DFT results

We ran r2SCAN+rVV10 shifted to the HSE06 gap on Nd₂TeS₂ [P3̄m1] and found that its RI at 589 nm (polarization ⊥ c) is 2.87 and its refractive index n_c at 589 nm is 2.80.
We ran r2SCAN shifted to the HSE06 gap on RaBe₃O₄ [P6̄2c] and found that its RI at 589 nm (polarization ⊥ c) is 1.79 and its refractive index n_c at 589 nm is 1.80.
When CsAuPaTe₃ [Cmcm] is calculated with r2SCAN+rVV10 shifted to the HSE06 gap, the refractive index for 589 nm light polarised parallel to the a-axis is 2.99, the n_b(589 nm) is 2.71 and the refractive index n_c at 589 nm is 3.14.
We ran r2SCAN+rVV10 shifted to the HSE06 gap on NbHTe₂ [R3m] and found that its RI at 589 nm (polarization ⊥ c) is 5.08 and its refractive index n_c at 589 nm is 4.04.